Calculated properties

PBE0-D3(BJ)/SMD//B3LYP-D4 with 12 explicit outer waters gives the reaction [Fe(H₂O)₆]³⁺ + C₇H₃NO₄²⁻ ⇌ [Fe(C₇H₃NO₄)(H₂O)₃]⁺ + 3 H₂O in aqueous solution (ligand, in any protonation state: dipicolinate) (remark: the same calculation in ωB97M-V/SMD missed its lab check; the method's mean absolute error on like measurements is 2.2 log units; a structure keeps a stray imaginary mode) a log₁₀ K_bind (25 °C) of 19.2.
r²SCAN-D4/SMD//B3LYP-D4 with no outer waters predicts that [Ru(NH₂OH)(H₂O)₅]^2+ + NH₂OH <=> [Ru(NH₂OH)₂(H₂O)₄]^2+ + H₂O (aqueous) (ligand, in any protonation state: hydroxylamine) (remark: the same calculation in ωB97M-V/SMD missed its lab check; the method's mean absolute error on like measurements is 8.8 log units) has a log₁₀ K_bind (25 °C) of 10.5.
ωB97M-V/SMD//B3LYP-D4 with no outer waters predicts that the ligand exchange reaction [AlF₂(H₂O)₄]⁺ + F⁻ → [AlF₃(H₂O)₃] + H₂O in water (remark: this method missed its lab check; the method's mean absolute error on like measurements is 8.1 log units) has a log₁₀ K_bind (25 °C) of 19.4 and a standard Gibbs free energy change for the reaction at 25 °C of -111.0 kJ/mol.
PBE0-D3(BJ)/SMD//B3LYP-D4 with 12 explicit outer waters gives the conversion of [Zn(H₂O)₆]²⁺ to dissolved [Zn(C₆H₄O₂)(H₂O)₄] in water with uptake of one C₆H₄O₂²⁻ and loss of 2 H₂O (ligand, in any protonation state: catecholate) (remark: the same calculation in ωB97M-V/SMD missed its lab check; the method's mean absolute error on like measurements is 2.2 log units) a log₁₀ K_bind (25 °C) of 12.6.
PBE0-D3(BJ)/SMD//B3LYP-D4 with 12 explicit outer waters predicts that aqueous complex formation ([Ni(H₂O)₆]^2+ + C₇H₅O₂^- = [Ni(C₇H₅O₂)(H₂O)₅]^+ + H₂O) (ligand, in any protonation state: benzoate) (remark: the same calculation in ωB97M-V/SMD missed its lab check; the method's mean absolute error on like measurements is 2.2 log units) has a log₁₀ K_bind (25 °C) of 4.7.
DLPNO-CCSD(T)/CBS//B3LYP-D4 plus ωB97M-V/SMD solvation with no outer waters gives the reaction [Sn(H₂O)₅]²⁺ + Cl⁻ ⇌ [SnCl(H₂O)₃]⁺ + 2 H₂O in aqueous solution (remark: the same calculation in ωB97M-V/SMD missed its lab check; the method's mean absolute error on like measurements is 9.5 log units) a log₁₀ K_bind (25 °C) of 15.7.
PBE0-D3(BJ)/SMD//B3LYP-D4 with no outer waters predicts that the aqueous equilibrium [VF6]⁻ + F⁻ ⇌ [VF7]²⁻ (remark: the same calculation in ωB97M-V/SMD missed its lab check; the method's mean absolute error on like measurements is 8.8 log units) has a log₁₀ K_bind (25 °C) of -9.2.
PBE0-D3(BJ)/SMD//B3LYP-D4 with 12 explicit outer waters predicts that the binding of the CH₃S⁻ anion to [Zn(H₂O)₆]²⁺ yielding [Zn(CH₃S)(H₂O)₄]⁺ + 2 H₂O in water (ligand, in any protonation state: methanethiolate) (remark: the same calculation in ωB97M-V/SMD missed its lab check; the method's mean absolute error on like measurements is 2.2 log units; a structure keeps a stray imaginary mode) has a log₁₀ K_bind (25 °C) of 9.2.
LC-ωPBE-D3(BJ)/SMD//B3LYP-D4 with no outer waters predicts that the formation of [Co(C₆H₄O₂)₂]²⁻ from [Co(C₆H₄O₂)(H₂O)₄] and C₆H₄O₂²⁻ with release of 4 H₂O in aqueous solution (ligand, in any protonation state: catecholate) (remark: the same calculation in ωB97M-V/SMD missed its lab check; the method's mean absolute error on like measurements is 8.8 log units) has a log₁₀ K_bind (25 °C) of 24.2.
ωB97M-V/SMD//B3LYP-D4 with 12 explicit outer waters gives the aqueous equilibrium [Fe(CN)5(H2O)]²⁻ + CN⁻ ⇌ [Fe(CN)6]³⁻ + H2O (ligand, in any protonation state: cyanide) (remark: this method missed its lab check; the method's mean absolute error on like measurements is 1.8 log units) a log₁₀ K_bind (25 °C) of 6.8 and a standard Gibbs free energy change for the reaction at 25 °C of -38.6 kJ/mol.
ωB97M-V/C-PCM//B3LYP-D4 with no outer waters gives F⁻ coordination to aqueous [RuF₄(H₂O)₂] forming [RuF₅(H₂O)]⁻ with loss of H₂O (remark: the same calculation in ωB97M-V/SMD missed its lab check) a log₁₀ K_bind (25 °C) of 18.9.
ωB97M-V/SMD//B3LYP-D4 with 12 explicit outer waters predicts that the ligand exchange reaction [ZnF(H₂O)₅]⁺ + F⁻ → [ZnF₂(H₂O)₄] + H₂O in water (remark: this method missed its lab check; the method's mean absolute error on like measurements is 1.8 log units) has a log₁₀ K_bind (25 °C) of 0.0 and a standard Gibbs free energy change for the reaction at 25 °C of -0.1 kJ/mol.